r²SCAN run on Sr6Cd4GeP7 (space group C2/m, no. 12), near pair finished: shortest Ge–Ge distance = 2.347 Å
r²SCAN run on Mg8C8GeN15 (space group P1, no. 1), intermediate defect pair finished: shortest Ge–Ge distance = 2.614 Å